Simulation summary

* Ba2SiS4 [P21/m], on the lattice of Sr2SiS4: SevenNet-l3i5 (machine-learned potential) (remark: without LO-TO splitting) maximum zone-center phonon frequency (no LO-TO splitting) 522 cm^-1
* Mn2CoSi [F-43m], on the lattice of Mn2RuSi: DFT-PBEsol (remark: doubtful; without LO-TO splitting) maximum zone-center phonon frequency (no LO-TO splitting) 272 cm^-1
* ordered Mg₀.₂₅Zn₀.₇₅Se [R3m]: DFT-PBEsol (remark: without LO-TO splitting) maximum zone-center phonon frequency (no LO-TO splitting) 317 cm^-1
* Mn₃Co₄Ge [I4/mmm], -0.8% biaxial strain in the (100) plane: DFT (r2SCAN) (remark: without LO-TO splitting) maximum zone-center phonon frequency (no LO-TO splitting) 315 cm^-1
* NbMoCN [R3m], at 2.5 GPa: hybrid DFT (HSE06) (remark: without LO-TO splitting) maximum zone-center phonon frequency (no LO-TO splitting) 736 cm^-1
* TiW₂Ga [P4/mmm]: PET-OMat-S (machine-learned potential) (remark: without LO-TO splitting) maximum zone-center phonon frequency (no LO-TO splitting) 317 cm^-1
* ScZr3C [Pm-3m], on the lattice of ScZr3O: SOGGA11 (remark: without LO-TO splitting) maximum zone-center phonon frequency (no LO-TO splitting) 528 cm^-1
* RbKAuSb [P2₁/m]: DFT-PBEsol (remark: without LO-TO splitting) maximum zone-center phonon frequency (no LO-TO splitting) 181 cm^-1